DFT results

Within GGA-PBE, hexagonal MoTaTe4 [P-6m2] (-2.4% biaxial strain in the (0001) plane) is found to have a N(E) within ~0.2 eV of EF of 0.633 states/eV per atom.